First-principles data

## D022 HfGa3
r²SCAN results
percentage lattice strain Δa/a at 1% volume dilatation: 0.31
Δc/c (%) per 1% ΔV/V: 0.38

## magnesium tin oxide (Mg3Sn2O7) in Cmc21
r²SCAN results
percentage lattice strain Δa/a at 1% volume dilatation: 0.34
relative change in lattice constant b (%) for a volume expansion of 1%: 0.41
Δc/c (%) per 1% ΔV/V: 0.25

## cinnabar-type HgO
r2SCAN+rVV10 results
percentage lattice strain Δa/a at 1% volume dilatation: 0.39
Δc/c (%) per 1% ΔV/V: 0.22

## ScAlCO in P63mc
r²SCAN results
percentage lattice strain Δa/a at 1% volume dilatation: 0.35
Δc/c (%) per 1% ΔV/V: 0.30

## Ti5Si3 in I4/mcm
r²SCAN results
percentage lattice strain Δa/a at 1% volume dilatation: 0.27
Δc/c (%) per 1% ΔV/V: 0.47

## TiAu2 intermetallic in I4/mmm
r²SCAN results
percentage lattice strain Δa/a at 1% volume dilatation: 0.36
Δc/c (%) per 1% ΔV/V: 0.28

## HfO(SO4) in Pnma
r²SCAN results
percentage lattice strain Δa/a at 1% volume dilatation: 0.22
relative change in lattice constant b (%) for a volume expansion of 1%: 0.43
Δc/c (%) per 1% ΔV/V: 0.35

## nine-layer rhombohedral BaRuO3
r²SCAN results
percentage lattice strain Δa/a at 1% volume dilatation: 0.36
Δc/c (%) per 1% ΔV/V: 0.27

## Sn3GeO8 in Immm
r²SCAN results
percentage lattice strain Δa/a at 1% volume dilatation: 0.17
relative change in lattice constant b (%) for a volume expansion of 1%: 0.41
Δc/c (%) per 1% ΔV/V: 0.42

## iron aluminum boride (Fe3Al2B2) in Cmmm
r²SCAN results
percentage lattice strain Δa/a at 1% volume dilatation: 0.26
relative change in lattice constant b (%) for a volume expansion of 1%: 0.48
Δc/c (%) per 1% ΔV/V: 0.25

## zirconium tantalum nitride (ZrTa2N) in P4/nmm
r²SCAN results
percentage lattice strain Δa/a at 1% volume dilatation: 0.37
Δc/c (%) per 1% ΔV/V: 0.26

## Ga2GeO5 in Pnnm
r²SCAN results
percentage lattice strain Δa/a at 1% volume dilatation: 0.48
relative change in lattice constant b (%) for a volume expansion of 1%: 0.34
Δc/c (%) per 1% ΔV/V: 0.18

## Sr2CuF6 in Cmce
r²SCAN results
percentage lattice strain Δa/a at 1% volume dilatation: 0.22
relative change in lattice constant b (%) for a volume expansion of 1%: 0.39
Δc/c (%) per 1% ΔV/V: 0.39

## Cu3(AsO4)2 in P-1
r²SCAN results
percentage lattice strain Δa/a at 1% volume dilatation: 0.18
relative change in lattice constant b (%) for a volume expansion of 1%: 0.60
Δc/c (%) per 1% ΔV/V: 0.14

## CrB-type ScSi in Cmcm
r²SCAN results
percentage lattice strain Δa/a at 1% volume dilatation: 0.36
relative change in lattice constant b (%) for a volume expansion of 1%: 0.32
Δc/c (%) per 1% ΔV/V: 0.31

## gamma-Ti3O5
r2SCAN+U results
percentage lattice strain Δa/a at 1% volume dilatation: 0.37
relative change in lattice constant b (%) for a volume expansion of 1%: 0.34
Δc/c (%) per 1% ΔV/V: 0.35

## K2NiF4-type Sr2CoO4
r2SCAN+U results
percentage lattice strain Δa/a at 1% volume dilatation: 0.38
Δc/c (%) per 1% ΔV/V: 0.25

## NiSO4 in Cmcm
r2SCAN+U results
percentage lattice strain Δa/a at 1% volume dilatation: 0.09
relative change in lattice constant b (%) for a volume expansion of 1%: 0.38
Δc/c (%) per 1% ΔV/V: 0.53

## Zr4SiN2 in Cmcm
r²SCAN results
percentage lattice strain Δa/a at 1% volume dilatation: 0.35
relative change in lattice constant b (%) for a volume expansion of 1%: 0.35
Δc/c (%) per 1% ΔV/V: 0.30

## Bi2Si2O7 in C2/m
r²SCAN results
percentage lattice strain Δa/a at 1% volume dilatation: 0.07
relative change in lattice constant b (%) for a volume expansion of 1%: 0.81
Δc/c (%) per 1% ΔV/V: 0.18

## vanadium selenide (V5Se4) in C2/m
r²SCAN results
percentage lattice strain Δa/a at 1% volume dilatation: 0.39
relative change in lattice constant b (%) for a volume expansion of 1%: 0.25
Δc/c (%) per 1% ΔV/V: 0.47

## Sr2RhO4 in I41/acd
r²SCAN results
percentage lattice strain Δa/a at 1% volume dilatation: 0.34
Δc/c (%) per 1% ΔV/V: 0.33

## calcium cobalt oxide (Ca4CoO6) in R-3c
r2SCAN+U results
percentage lattice strain Δa/a at 1% volume dilatation: 0.36
Δc/c (%) per 1% ΔV/V: 0.28

## RuSn2 intermetallic in I4/mcm
r²SCAN results
percentage lattice strain Δa/a at 1% volume dilatation: 0.32
Δc/c (%) per 1% ΔV/V: 0.36

## scandium phosphide (Sc3P) in Pnma
r²SCAN results
percentage lattice strain Δa/a at 1% volume dilatation: 0.17
relative change in lattice constant b (%) for a volume expansion of 1%: 0.35
Δc/c (%) per 1% ΔV/V: 0.48

## beryllium sulfide (BeS) in P63mc
r²SCAN results
percentage lattice strain Δa/a at 1% volume dilatation: 0.34
Δc/c (%) per 1% ΔV/V: 0.33

## Cs2H6TeO6Cl2 in P21/c
r²SCAN results
percentage lattice strain Δa/a at 1% volume dilatation: 0.35
relative change in lattice constant b (%) for a volume expansion of 1%: 0.29
Δc/c (%) per 1% ΔV/V: 0.38

## Pt2CuIn in P4/mmm
r²SCAN results
percentage lattice strain Δa/a at 1% volume dilatation: 0.34
Δc/c (%) per 1% ΔV/V: 0.33

## Sc2Si3 in Fdd2
r²SCAN results
percentage lattice strain Δa/a at 1% volume dilatation: 0.30
relative change in lattice constant b (%) for a volume expansion of 1%: 0.35
Δc/c (%) per 1% ΔV/V: 0.35

## beta-V2N in P-31m
r²SCAN results
percentage lattice strain Δa/a at 1% volume dilatation: 0.34
Δc/c (%) per 1% ΔV/V: 0.32

## CoSb2S2O4F12 in P-1
r2SCAN+U+rVV10 results
percentage lattice strain Δa/a at 1% volume dilatation: 0.23
relative change in lattice constant b (%) for a volume expansion of 1%: 0.15
Δc/c (%) per 1% ΔV/V: 0.56

## titanium rhodium arsenide (TiRhAs) in Pnma
r²SCAN results
percentage lattice strain Δa/a at 1% volume dilatation: 0.42
relative change in lattice constant b (%) for a volume expansion of 1%: 0.33
Δc/c (%) per 1% ΔV/V: 0.26